We ran r2SCAN on HSE06 geometries on Co(Hf) in ordered Hf₀.₅Zr₀.₅O₂ [Pc] (polar orthorhombic phase, Hf and Zr in alternate (001) planes, charge 0, spin 5/2, about C1 symmetry, nucleus: Co with 6 O at 1.96 to 2.09 Å, part of the defect and with the most spin) (remark: not checked against measurements; a lower, rearranged state exists) and found that its quadrupole coupling eQVzz/h of ⁵⁹Co is 125 MHz.
We ran DD-PBE0 on HSE06 geometries on the Ga(Si)–Coᵢ center in diamond cubic silicon (charge 0, spin 1, about C3v symmetry, nucleus: Co with 1 Ga at 2.43 Å and 9 Si at 2.45 to 2.76 Å, part of the defect and with the most spin) (remark: not checked against measurements) and found that its quadrupole coupling eQVzz/h of ⁵⁹Co is 13.6 MHz.
We ran DFT-HSE06 on Co(Al) in wurtzite aluminum nitride (charge 0, spin 2, about Cs symmetry, nucleus: Co with 4 N at 1.93 to 1.96 Å, part of the defect and with the most spin) (remark: not checked against measurements) and found that its quadrupole coupling eQVzz/h of ⁵⁹Co is 207 MHz and its field-gradient asymmetry η is 0.06.
When Co(B) in c-boron nitride (charge 0, spin 1, about Cs symmetry, nucleus: Co with 4 N at 1.77 to 1.79 Å, part of the defect and with the most spin) is calculated with DD-PBE0 on HSE06 geometries (remark: not checked against measurements; the sign means little, as η is near 1), the quadrupole coupling eQVzz/h of ⁵⁹Co is -51.4 MHz.